{"formula": "Cu2Te2O5Br2", "sg": "P-4, #81", "xc": "r2SCAN", "distance to the convex hull [meV/atom]": 0.0, "atomization energy per atom [eV per atom]": 3.51, "density ρ [g/cc]": 5.18, "formation energy E_f calculated with spin–orbit coupling (SOC) [eV per atom]": -0.842}
{"formula": "Ba2Zn2GeSi", "sg": "P-6m2, #187", "xc": "r2SCAN", "reflectivity (450 nm) [%]": 34, "reflectivity (550 nm) [%]": 35, "reflectivity (633 nm) [%]": 43, "reflectivity (650 nm) [%]": 44}
{"formula": "C14H26N4O10", "sg": "P-1, #2", "xc": "r2SCAN+rVV10 shifted to the HSE06 gap", "absorption threshold for vertical transitions at α = 1 μm⁻¹ [eV]": 4.41, "calculated offset of the absorption onset above the band gap [eV]": 0.02, "absorption threshold for vertical transitions at α = 10 μm⁻¹ [eV]": 4.41, "α_dir(589 nm) [per μm]": 0.00, "limiting efficiency of a 0.5-micrometre-thick solar cell based on the direct absorption spectrum [%]": 0.0}
{"formula": "Y4Au10Cd3", "sg": "Cmce, #64", "xc": "r2SCAN", "number of 4d electrons per yttrium atom in filled states": 2.2, "barycentre of the filled part of the Y 4d band referenced to the Fermi energy [eV]": -2.99, "number of 5d electrons per gold atom in filled states": 9.7, "barycentre of the filled part of the Au 5d band referenced to the Fermi energy [eV]": -4.86, "number of 4d electrons per cadmium atom in filled states": 10, "barycentre of the filled part of the Cd 4d band referenced to the Fermi energy [eV]": -9.24}
{"formula": "NaFe2Mo2O8(OH)·H2O", "sg": "Cm", "xc": "r2SCAN+U", "maximum spin moment within an atomic sphere [Bohr magnetons]": 3.44, "mean spin splitting ⟨ΔEs⟩ of the filled bands (topmost 1 eV) [eV]": 0.040, "mean spin-splitting energy over the first 1 eV of the unoccupied bands [eV]": 0.035, "energy of the lowest competing magnetic order relative to the lowest altermagnetic order [meV per magnetic atom]": -0.2}
{"formula": "La2Fe2O7", "sg": "Fd-3m", "xc": "HSE06", "largest magnitude of the magnetisation integrated over one Fe-centred atomic sphere [Bohr magnetons]": 3.71}
{"formula": "Ra3Sc2AmO9", "sg": "P-3m1", "xc": "r2SCAN", "effective mass of electrons [m0]": 7.40}
{"formula": "LiHgCdF6", "sg": "P312, #149", "xc": "r2SCAN", "Hg spin moment magnitude (with SOC) [Bohr magnetons]": 0.29, "F spin moment magnitude (with SOC) [Bohr magnetons]": 0.11, "net μ_spin (SOC) [μB per formula unit]": 0.97}